r²SCAN gives hafnium zirconium nitride (HfZr2N4) (Cmc21, #36) a calculated smallest direct band-gap energy Eg,dir of 0.47 eV.
r²SCAN gives Bi2SbTe3 (P-3m1, #164) a K0 of 23 GPa.
r²SCAN predicts that plutonium hafnium oxide (Pu6HfO12) (R-3, #148) has a magnetization M of 1.5 μ_B/atom.
r²SCAN+rVV10 predicts that sodium thorium telluride (Na2Th3Te6) (C2/m, #12) has a formation energy of -1.3 eV per atom.
the Wannier-Mott model (on r²SCAN's masses and permittivity) gives ordered GeSe0.5S0.5 (P21/m, #11) (remark: by the Wannier-Mott model) a calculated exciton binding energy Eb accounted for in the optical band gap of 0.02 eV.
r²SCAN gives the (110) surface of vanadium nickel germanide (VNi4Ge) (C2/m, #12) a surface energy per unit area of 2.2 J/m2.
HSE predicts that magnesium scandium aluminum oxide (MgScAlO4) (R3m, #160) has a calculated smallest direct band-gap energy Eg,dir of 6.11 eV.
r²SCAN+rVV10 gives Bi15AuGe16Te48 (C2, #5) a K0 of 23 GPa.